DFT results

Compound  System  Method  Remark  Ga 2p binding energy relative to the average for gallium in the defect-free film [eV]
low-density amorphous InGaZnO<sub>4</sub> (5.24 g/cm³)  Ga atom (neighbours O at 1.83, 1.84 and 1.87 Å; H at 1.65 Å; nearest metal Zn at 3.10 Å; 1.65 Å from the defect) at an O vacancy holding one H (charge +1; as H on metal; the missing O was bonded to 1 Ga and 2 Zn; nearest metals Ga at 1.9 Å, Zn at 2.1 Å, Zn at 2.2 Å, Zn at 3.0 Å and Ga at 3.0 Å)  r2SCAN ΔSCF  not checked against measurements; a learned potential made the glass; includes a lasting rearrangement of the glass; without the cell's charged background, about 0.2 eV higher per unit of positive charge  0.38